Simulation summary

Hg2KBSe2S2 in Pmn21, at the lattice parameters of AgHg2BSe2S2 by DFT (PBEsol) => mean nearest-neighbour distance 2.198 Å, average K-site bond length (4 nearest neighbors) 2.936 Å
BeRbK3As2 in R3m, at the lattice parameters of K3RbBeP2 by r2SCAN meta-GGA => mean nearest-neighbour distance 2.764 Å, average As-site bond length (first coordination sphere) 2.052 Å
Ga3InNAs3 in Pm, ε_biax = +3% in the (010) plane, all other strains zero by r2SCAN meta-GGA => mean nearest-neighbour distance 2.283 Å, shortest As–neighbor distance in the first coordination shell 2.443 Å, maximum first-shell bond length around arsenic 2.741 Å
CuAu2FrSe2 in C2/m, at the lattice parameters of FrAu2CuS2 by r2SCAN meta-GGA => mean nearest-neighbour distance 2.558 Å, average Se-site bond length (3 nearest neighbors) 2.396 Å
Ir2Na in Fd-3m, at the lattice parameters of NaPt2 by r2SCAN meta-GGA => mean nearest-neighbour distance 2.807 Å, average Ir-site bond length (6 nearest neighbors) 2.654 Å
In3NbTe2 in I4/mmm, on the lattice of In3SbTe2 by DFT (PBEsol) => mean nearest-neighbour distance 2.947 Å, average Nb-site bond length (6 nearest neighbors) 3.002 Å
CdBeGe2As4 in I-4, at the lattice parameters of BeCdSi2As4 by r2SCAN meta-GGA => mean nearest-neighbour distance 2.333 Å, average Ge-site bond length (4 nearest neighbors) 2.415 Å
TaTiBa2O6 in P4/mmm, at the lattice parameters of Ba2AlTaO6 by r2SCAN meta-GGA => mean nearest-neighbour distance 2.151 Å, average Ti-site bond length (6 nearest neighbors) 2.008 Å